DFT results

Au6 cluster on Pt(111), lowest-energy 2D structure, lying flat by r2SCAN+rVV10 (remark: the program warned about an electronic state) => smallest Au-Au separation within the cluster 2.76 Å, d_min(Pt_surf) 2.70 Å, sum of the Bader charges of the cluster atoms 0.03 e, Hirshfeld-partitioned net spin moment on the supported cluster 0.0 Bohr magnetons, E_adh (vs. isolated cluster at its as-adsorbed geometry, positive if bound) 9.68 eV